Computed values

With scalar-relativistic r²SCAN, we obtain for a pair of neutral Au and Bi atoms in vacuum (lowest-energy electronic solution found, interaction potential in units of the bare nucleus–nucleus Coulomb energy) (remark: not checked against measurements; lacks spin-orbit coupling, which matters here) a screening function at an interatomic distance of 2 Å of 4.58e-05, a screening function at an interatomic distance of 2.2 Å of -2.45e-05 and a screening function at an interatomic distance of 2.4 Å of -5.51e-05.

With ωB97M-V/SMD//B3LYP-D4, we obtain for the aqueous cleavage of the Si-Si bond of Si(OH)-Si at a corner of a ten-atom cage cut from silicon and capped with H, as on a (111) face (a cluster model of silicon) by water (extra explicit H2O: 3, medium: pure water, mechanism: associative) (remark: this method missed its lab check; in ωB97M-V/SMD it lies below a neighboring minimum, so is no barrier from that side) a Gibbs energy ΔG of transition state 3 (involving 2 hydrogen transfers) at 25 °C referenced to the reactants at infinite separation of 101.0 kJ/mol.

With optB88-vdW//rev-vdW-DF2, we obtain for *RuCl₄ → *RuCl₃ + *Cl over Ru(0001) (remark: this method puts whole depositions too far uphill) a reaction energy at infinite separation of the adsorbed species of -0.04 eV.

Calculations on R3m InGaZnO₄ with 25% of the In atoms replaced by Si (3.1×10²¹ cm⁻³) (crystalline, Ga and Zn in distinct layers, ordered neutral dopants, lattice constants fixed at pristine r2SCAN values, SOC neglected) with HSE06 on r²SCAN geometries (remark: this method missed its lab check) yield a cc component of the optical mass tensor for undoped host bands rigidly filled to the same electron density of 1.05 m₀ and an optical effective mass perpendicular to the c axis (undoped host, rigid bands, same electron concentration) of 0.532 m₀.

With ωB97M-V//r²SCAN+rVV10, we obtain for the reaction [CH2O3S]H* + RuO4 → [CH2O3S]ORuO2(OH)* at a full inhibitor layer of methanesulfonic acid (bound by MeSO3H + OH* → CH3SO3* + H2O; 3.4 per nm²), less one molecule per cell, on a-SiO₂ (4.1 OH/nm²) (in-plane cell area 1.45 nm²) (remark: not checked against measurements; one patch of a glass that a learned potential made; the slab has a lower form) a final-state energy with products adsorbed, relative to reactants at infinite separation of -2.04 eV.

With PBE0-D3(BJ)//ωB97X-D3(BJ), we obtain for gaseous MoCl5(AsH3)⁻ (triplet, anion of: (arsine)pentachloromolybdenum) (remark: the singlet is spin-contaminated, so the true gap is probably about twice this) a singlet–triplet splitting ΔE_ST (singlet minus triplet, no ZPE) of 0.35 eV.

With transition-state theory on PBE0-D3(BJ), we obtain for the gas-phase reaction SiMe2(NMe2)2 + NH3 → SiMe2(NH2)(NMe2) + HNMe2 (remark: not checked against measurements; the barrier from the reactants' complex may be much higher) a log10 of the pseudo-first-order rate constant in s⁻¹ at 100 Pa of co-reactant and 200 °C of -12.6, a log10 of the pseudo-first-order rate constant in s⁻¹ at 100 Pa of co-reactant and 300 °C of -10.0 and a log10 of the pseudo-first-order rate constant in s⁻¹ at 100 Pa of co-reactant and 400 °C of -8.2.

With transition-state theory with Eckart tunneling on ωB97M-V//ωB97X-D3(BJ), we obtain for the gas-phase abstraction Pt(CH3)2(cod) + CH3 → Pt(CH2)(CH3)(cod) + CH4 (cod: 1,5-cyclooctadiene) (remark: not checked against measurements) a log₁₀[k_∞(100 °C)/(cm³ molec⁻¹ s⁻¹)] of -18.6, a log₁₀[k_∞(200 °C)/(cm³ molec⁻¹ s⁻¹)] of -17.6, a log₁₀[k_∞(300 °C)/(cm³ molec⁻¹ s⁻¹)] of -16.9 and a log₁₀[k_∞(400 °C)/(cm³ molec⁻¹ s⁻¹)] of -16.3.

With ωB97M-V//ωB97X-D3(BJ), we obtain for the gas-phase dissociative ionization e⁻ + IrMeCl3 → IrCl3⁺ + CH3 + 2 e⁻ (remark: not checked against measurements; a ground state's spin is unsure) a reaction threshold energy from thermochemistry at 0 K of 11.82 eV.

Calculations on HfCl4 adsorbed on a full inhibitor layer of methanesulfonic acid (bound by MeSO3H + NH2* → CH3SO3* + NH3; 3.4 per nm²) on a-Si₃N₄ with 4.3 NH₂/nm² and 4.3 NH/nm² (1.16 nm² surface unit cell, gas-phase pressure of 10 Pa) with transition-state theory on HSE06-D3(BJ)//r²SCAN+rVV10 (remark: not checked against measurements; one patch of a glass that a learned potential made; the slab has a lower form; with estimated vibrations) yield a log10 of the equilibrium fractional coverage of the molecular (non-dissociated) precursor state at 250 °C, ignoring its reactions of 0.0.

Calculations on the gas-phase reaction Si(nPr)(OMe)3 → Si(nPr)(OMe)2 + OMe with a collision-limit estimate on r²SCAN-D4//PBE0-D3(BJ) (remark: not checked against measurements) yield an upper limit of log10 k∞ (k∞ in s⁻¹) at 200 °C of -32.8, an upper limit of log10 k∞ (k∞ in s⁻¹) at 300 °C of -23.6 and an upper limit of log10 k∞ (k∞ in s⁻¹) at 400 °C of -17.2.

Calculations on an O atom (bonded to 1 In, 1 Ga and 1 Zn; 3.55 Å from the defect) at interstitial H (charge -1; as a hydroxyl; nearest metals Zn at 2.4 Å, In at 2.6 Å, In at 3.0 Å, Ga at 3.2 Å and Ga at 3.2 Å) in a-InGaZnO₄ (low density, 5.24 g/cc) with LAK on r²SCAN geometries (remark: such values missed their lab check; a learned potential made the glass; metals trap two of the electrons, and in HSE06 such forms are almost never as stable as charge +1; includes a lasting rearrangement of the glass) yield a ¹⁷O quadrupolar coupling constant C_Q of 5.31 MHz.

With RPBE//rev-vdW-DF2, we obtain for CH₂C(CH)N adsorbed on the Si-terminated (10-11) surface of hexagonal MoSi₂ (remark: the same calculation in rev-vdW-DF2 missed its lab check) a formation energy relative to CH₄(g), NH₃(g) and H₂(g) of 4.40 eV.

With r²SCAN, we obtain for an O atom (of a hydroxyl; neighbours Ga at 1.90 Å (which has 4 O), In at 2.21 Å (6 O); H at 0.976 Å; 0.98 Å from the defect) at interstitial H (charge +1; as a hydroxyl; nearest metals Ga at 2.4 Å, Ga at 2.7 Å, In at 2.8 Å, Ga at 3.1 Å and Ga at 3.4 Å) in amorphous 3:2:1 indium-gallium-zinc oxide (remark: not checked against measurements; a learned potential made the glass; without the cell's charged background, about 0.2 eV higher per unit of positive charge; with the core hole its sign may differ) an initial-state chemical shift of the O 1s binding energy from its mean in the defect-free film of 0.77 eV and an O 1s binding energy shift without final-state effects, relative to the same atom in the absence of the defect of 0.95 eV.

Calculations on initially unpassivated copper (100) surface with bromine adsorbed to an areal density of 11.8 atoms/nm² (1.01 nm² slab cell) with r²SCAN+rVV10 (remark: a rebuilt layer, which a real surface needn't reach) yield a mean net atomic charge (Bader) before modification, surface Cu that gains 2 added Br neighbours of -0.02 e, a mean net atomic charge (Bader) after modification, surface Cu with 2 added Br neighbours of 0.24 e, a mean d(Cu–Cu) of intact back bonds, pre-modification, surface Cu receiving 2 added Br of 2.498 angstrom and an average length of the unbroken Cu–Cu back bonds after surface modification, for surface Cu atoms with 2 added Br attached of 2.525 angstrom.

Calculations on WOF₃(ads) → WOF₂(ads) + F(ads) on Si-terminated tetragonal WSi₂(112) with rev-vdW-DF2 (remark: this method puts whole depositions too far uphill) yield a reaction energy at infinite separation of the adsorbed species of -0.48 eV.

With HSE06, we obtain for substitutional rhenium on the hafnium site in monoclinic HfO₂ (most stable geometry for each charge state) (remark: not checked against measurements) a ΔV_rel (q = -1, E_F = E_V) of 1.4 Å3 and a defect relaxation volume in charge state -1 at E_F = E_CBM of 1.4 Å3.

With B2GP-PLYP-D3(BJ)//ωB97X-D3(BJ), we obtain for the gas-phase dissociation CoEt(CO)3 → Co(CO)3 + C2H5 (remark: not checked against measurements; the double hybrid and the other functionals disagree; spin-contaminated) an energy required to break the bond at T = 0 K of 3.49 eV.

With HSE06 (partly with r²SCAN force constants) + T-matrix and Boltzmann transport, we obtain for substitutional carbon on the tin site in rutile SnO₂ (P4₂/mnm) (neutral, off-site C, vacancy–interstitial-like, defect concentration 1×10²⁰ cm⁻³) (remark: the same calculation in r2SCAN missed its lab check) a phonon thermal conductivity normal to the c-axis at 300 K of 21.1 W/(m·K) and a lattice thermal conductivity along the c axis at 300 K of 29.0 W/(m·K).

With RPBE//rev-vdW-DF2, we obtain for dissociation of adsorbed CH₃CC into adsorbed CH₂CC and an adsorbed H atom on Si-terminated PtSi(011) (axes b < a < c) (remark: not checked against measurements) a reaction energy at infinite separation of the adsorbed species of -0.01 eV.

With r²SCAN, we obtain for an O atom (bonded to 1 In, 1 Ga and 1 Zn; 2.76 Å from the defect) at interstitial H (charge -1; as H on metal; nearest metals Ga at 1.8 Å, In at 2.0 Å, Zn at 2.5 Å, In at 3.1 Å and Ga at 3.2 Å) in amorphous 2:1:1 indium-gallium-zinc oxide (remark: not checked against measurements; a learned potential made the glass; usually not the lowest form at this charge; without the cell's charged background, about 0.2 eV higher per unit of positive charge; with the core hole its sign may differ) an initial-state chemical shift of the O 1s binding energy from its mean in the defect-free film of -0.30 eV and an O 1s binding energy shift without final-state effects, relative to the same atom in the absence of the defect of -0.13 eV.

With HSE06 on r²SCAN geometries, we obtain for an O atom (bonded to 1 In and 2 Ga; 2.46 Å from the defect) at an O vacancy (charge 0; the missing O was bonded to 2 In and 1 Ga; nearest metals In at 1.6 Å, Ga at 1.9 Å, In at 2.0 Å, Ga at 3.2 Å and Ga at 3.2 Å) in amorphous 1:3:2 indium-gallium-zinc oxide (remark: such values missed their lab check; a learned potential made the glass) a ¹⁷O quadrupolar coupling constant C_Q of 5.71 MHz.

Calculations on the complex formed by a missing silicon atom and a hydrogen interstitial defect in Si₂N₂O (Cmc2₁) (charge -2, spin 1/2, about C1 symmetry, nucleus: Si with 3 N at 1.63 to 1.77 Å and 1 O at 1.67 Å, 4.58 Å from the atom with the most spin) with HSE06 (remark: the isotropic part lacks core polarization) yield an isotropic HFCC of ²⁹Si of -6.88 MHz and a silicon-29 dipolar hyperfine coupling constant (A∥ − A_iso)/2 of -0.85 MHz.

Calculations on EtSH adsorbed on bare wurtzite ZnO(10-10) (molecular adsorption, coverage 0.75 nm⁻²) with RPBE-D3//r²SCAN+rVV10 (remark: not checked against measurements; at best metastable, as a reacted form is lower in r2SCAN+rVV10) yield an adsorption energy (negative if bound) of -1.18 eV.